Calculated properties

| Formula | Symmetry | Case | Functional | Remark | Hole effective mass (harmonic mean over directions) [mₑ] |
|---|---|---|---|---|---|
| Al4TeSeS2 | - | sheet | GLLB-SC | - | 0.263 |
| NaLiTaNbO6 | #146 | - | PW91 | - | 2.342 |
| HgGaO2 | Cmmm | - | WC | doubtful: the gap is so narrow that the bands may be inverted | 0.498 |
| InTaO4 | Cmmm | - | r2SCAN meta-GGA | - | 1.920 |